[MACE-MPA-0 (machine-learned potential)] ZnIrMnTi (space group F-43m): minimum optical phonon frequency ω_min at the Γ point (imaginary modes negative) = 153.4 cm-1
[PET-OMAD-S (machine-learned potential)] PdCsBr3 (space group C2/c): minimum optical phonon frequency ω_min at the Γ point (imaginary modes negative) = 28.08 cm-1
[PET-OMat-S (machine-learned potential)] Zn4PdPt5 (space group P4/mmm): minimum optical phonon frequency ω_min at the Γ point (imaginary modes negative) = 38.32 cm-1
[PET-OMat-S (machine-learned potential)] Hg2Cd2MgS5 (space group I-4m2): minimum optical phonon frequency ω_min at the Γ point (imaginary modes negative) = 26.53 cm-1
[PET-OMAD-S (machine-learned potential)] Ga5MoSc2 (space group I4mm): minimum optical phonon frequency ω_min at the Γ point (imaginary modes negative) = 65.77 cm-1
[DFT-PBEsol] Zn2HgS3 (space group P21) (remark: doubtful: it relaxed to a cell whose proportions differ from the given one's by over 8%): minimum optical phonon frequency ω_min at the Γ point (imaginary modes negative) = 21.97 cm-1
[DFT-PBEsol] InPtMg2Sr (space group I4mm): minimum optical phonon frequency ω_min at the Γ point (imaginary modes negative) = 70.39 cm-1
[EAM (force field)] NiPd3Fe2 (space group C2/m): minimum optical phonon frequency ω_min at the Γ point (imaginary modes negative) = 95.30 cm-1